As measured, Si0.5Ge0.5 (alloy, amorphous) has an optical gap of 1.45 eV (film, hydrogenated a-Si,Ge:H, about 50 at.% Ge, glow discharge, Tauc plot).
Q: What does DFT-PBE give for the (10-10) surface of wurtzite SiGe (P63mc) (13.6 Å film, hydrogen-capped)?
A: The calculated VBM–CBM gap is 0.71 eV.

As measured, Mg2La (C15, Fd-3m) has a band gap of 0 eV (a metal, no gap).
Q: What does PBE+U give for Mg₂La (I4₁/amd, No. 141)?
A: The calculated VBM–CBM gap is 0.00 eV.

Task: estimate the PBE+D3(BJ) result for a sheet of ZrMo2O8 (P-3m1) (1 layer).
Answer: calculated VBM–CBM gap 3.26 eV

Task: estimate the DFT (LDA) result for CoNiB2 (P21/m).
Answer: calculated VBM–CBM gap 0.00 eV

Q: What does DFT-PBE give for GeSiN₂O (Cm, No. 8)?
A: The calculated VBM–CBM gap is 3.31 eV.

When bulk Sb2S3 (Pnma) is measured, the band gap is 1.62 eV.
Q: What does r2SCAN+D3(BJ) give for a two-dimensional structure of Sb₂S₃ (antimony trisulfide) (R3̄m, No. 166) (1 ML)?
A: The calculated VBM–CBM gap is 0.94 eV.

Task: estimate the DFT-PBE result for Al₆SbAs₅ (P31m, No. 157).
Answer: calculated VBM–CBM gap 1.50 eV

Q: What does DFT-PBEsol give for Cs₃TlSn₂Cl₁₂ (P4̄m2, No. 115)?
A: The calculated VBM–CBM gap is 2.52 eV.